Simulation summary

Within r2SCAN meta-GGA, the La_{Zr}-C_{O} complex in monoclinic O2Zr (defect charge 0, O site with CN = 4, C1 point symmetry) is found to have a C–O bond length at the defect of 1.395 Å and a net integrated spin magnetization of 1 Bohr magnetons.